DFT results

Within HSE06 hybrid DFT, a substitutional germanium impurity at the arsenic site (Ge<sub>As</sub>) in zinc-blende BAs (with the pure elements as reservoirs) (remark: not checked against measurements) is found to have an energy of defect formation with the Fermi level at the gap centre of 0.71 eV, a most stable charge state with the Fermi level at midgap of -1 e, a formation energy (charge 0, Fermi level at VBM) of 1.39 eV and a formation energy (charge -1, Fermi level at VBM) of 1.62 eV.

A substitutional cobalt impurity at the cadmium site (Co<sub>Cd</sub>) in zinc-blende CdS (space group F-43m) (with the pure elements as reservoirs) was studied in r2SCAN with HSE06 band edges (remark: not checked against measurements), where its energy of defect formation with the Fermi level at the gap centre equals 0.81 eV and its most stable charge state with the Fermi level at midgap equals 0.00 e.